| compound | space group | case | functional | remark | result |
|---|---|---|---|---|---|
| C15 RbBi2(111) | - | - | r²SCAN+rVV10 | - | E_vac − EF 2.5 eV |
| Gd3CuO6 | P-1 | - | DFT-PBEsol | - | max. atomic moment 6.77 μ_B; Js 0.00 T; FM stabilisation energy against the most favourable competing order -7 meV per magnetic atom |
| Hg8Bi | P-1 | (001) surface | r²SCAN+rVV10 | perhaps lowered by a distortion | surface formation energy 0.5 J m-2 |
| In3Se2S2 | C2/m | - | r²SCAN+rVV10 | - | heat of formation -0.7 eV atom⁻¹ |
| P2Te2O9 | Cc | - | a photodiode's simulation (drift-diffusion, with HSE06's gap and AMSET on r²SCAN's bands) | - | PD bandwidth 0.22 GHz; product of 3 dB bandwidth and QE 0.14 GHz; saturation current density J_sat 113.1 A/cm²; QE at 248 nm 66 % |
| FeCo6 | R-3 | double counting: fixed, bands: r2scan, kelvin: 600, wavelength: 5000 | r²SCAN+DMFT at 600 K with a fixed double counting, paramagnetic, from the conductivity under 0.5 eV | - | plasma energy ħω_p from σ1(ω) below 0.5 eV in dynamical mean-field theory 6.70 eV |
| Cr2AlB2 | Cmmm | - | DFT-r2SCAN | - | chroma 7; CIE 1976 lightness (L*) 79; a* -1; color coordinate b* 7; smallest eigenvalue of the plasma frequency tensor 1.09 eV; principal plasma energy ratio ħω_p,mid/ħω_p,max 0.53 |
| Ba3Co(CN)3 | P63/m | - | DFT-r2SCAN | - | r2SCAN-BTE phonon thermal conductivity at 300 K, maximised over all directions 4.18 W/(m K) |
| magnesium zirconate | R-3 | - | DD-RSH-CAM with spin-orbit coupling | - | calculated band-gap energy 7.7 eV |
| Bi2CdMnO6 | C2/c | - | r²SCAN+U | the magnetic order is undecided | magnetic moment 0.3 μB per atom |
| strontium yttrium oxide | Pnma | temperature: 300, mass of: Sr, mass: 40.1 | Boltzmann equation in r²SCAN, with Sr's mass set to 40.1 | - | κl,avg (300 K, BTE, r2SCAN, mass of one element modified) 4.81 W/(m K); largest principal value of the r2SCAN BTE lattice thermal conductivity tensor at 300 K with the mass of one element artificially altered 8.12 W/(m K); lowest directional κL at 300 K (r2SCAN, phonon BTE, mass of one element altered) 3.08 W/(m K); ratio of κph along the most conductive direction to that along the least conductive at 300 K with one element assigned a different mass (Boltzmann transport, r²SCAN meta-GGA) 2.64; r2SCAN BTE isotope-pure κph at T = 300 K, averaged over directions, with one element assigned a different mass 4.81 W/(m K); mean relative phonon linewidth at 300 K (BTE, r2SCAN, one element's mass changed) 2.34 % |
| Pd3Te8 | R-3 | - | r²SCAN+rVV10 | - | mean atomic volume 25 Å³ per atom |